Cd2ScPd2 (space group C2/m)
functional: DFT-r2SCAN
mean bond length between the Cd site and its 14 nearest neighbours: 3.059 Å

ZnNbTa (space group No. 129)
functional: DFT-PBEsol
lowest zone-centre optic mode frequency (negative when imaginary): 48.83 cm⁻¹

Zn5MgO6 (space group No. 157)
functional: r²SCAN+D4
direction-averaged hole mass m_h (harmonic mean): 0.729 m0

CaLaRhNi (space group Amm2)
functional: PET-OMat-S (machine-learned potential)
ΔH_f: -0.4 eV per atom

PtPdFe2Mn2 (space group No. 10)
functional: DFT-r2SCAN
remark: not the ground state
mean atomic volume: 14 Å³/atom

VW7 (space group P4/mmm)
functional: DFT-r2SCAN
DOS near E_F (about ±0.2 eV): 0.358 states/eV per atom

InNiRuSc (space group No. 216)
functional: DFT (LDA)
single-crystal elastic constant C44: 86.90 GPa
VRH Poisson's ratio: 0.323
longitudinal wave velocity of the polycrystalline aggregate: 5.460 km s⁻¹
polycrystalline shear wave velocity: 2.791 km s⁻¹
Debye characteristic temperature from elastic data: 376.6 K

Ni2Co2AsP (space group No. 74)
functional: MACE-MPA-0 (machine-learned potential)
Γ-point frequency of the computational cell's topmost phonon branch: 428.7 cm⁻¹

CuCN (space group No. 160)
functional: r²SCAN+D3(BJ)-ATM
remark: doubtful: it relaxed to a cell whose proportions differ from the given one's by over 8%
mean atomic volume: 15 Å³/atom

Ti2HfBa3O9 (space group No. 164)
functional: SevenNet-0 (machine-learned potential)
incompressibility: 161 GPa

GaNb2Sb3 (space group No. 115)
functional: DFT-r2SCAN
ΔH_f: -0.3 eV per atom

InK2RbCl4 (space group No. 10), -0.75% biaxial strain in the (001) plane
functional: HISS
calculated band-gap energy: 4.6 eV